First-principles data

YbPd4Pt (Cmmm) was studied in LAK (remark: doubtful: it includes the strain energy of another functional's geometry), where its energy of mixing from YbPt5 and YbPd5 in the P6/mmm structure equals -18.17 meV/atom.